1. amorphous InGa3Zn2O8 capped with amorphous Al2O3, Al atom (bonded to 5 O at 1.76 to 2.04 Å; 2.2 Å from the defect's centre; 2.5 Å into the amorphous Al2O3 from the interface) at an O vacancy (charge +2; 1.9 Å into the amorphous Al2O3 from the interface) in a stack: PBEsol ΔSCF on HSE06 geometries (remark: atoms' shifts narrowly missed their lab check; one small model of the interface; the frozen core made Al's shifts 12% off in test molecules) core-level Al 2p binding-energy shift (relative to the same atom without the defect) 1.14 eV, initial-state part of the Al 2p shift (relative to the same atom without the defect) 1.11 eV, final-state (screening) part of the Al 2p shift (relative to the same atom without the defect) 0.03 eV
2. sphalerite zinc monoselenide, vacant Se site (VSe), lowest-energy structure taken separately for each charge: DD-r²SCAN (remark: not checked against measurements) lowest principal value of the elastic dipole (positive if it expands the crystal) (charge 0) -12.7 eV, middle principal value of the elastic dipole (positive if it expands the crystal) (charge 0) -12.7 eV, highest principal value of the elastic dipole (positive if it expands the crystal) (charge 0) -4.9 eV
3. Bi_Ta in a-Ni50Ta50, site average: PBEsol on r²SCAN geometries (remark: the same calculation in r2SCAN missed its lab check; a learned potential made the glass; some hops end in hardly any well; only 2 sites gave a value; sites were chosen for an easy hop of the host's atom) activation energy of the vacancy hop relative to Ta's own (barrier difference less binding) -0.99 eV
4. hexagonal gallium mononitride, Ga-site Ag (AgGa), charge 0, spin 1, about Cs symmetry, nucleus: N with 3 Ga at 1.89 to 1.92 Å and 1 Ag at 2.13 Å, 3.49 Å from the atom with the most spin, mean of 2 alike: HSE06 net p spin on the atom (in its PAW sphere) 0.126 electrons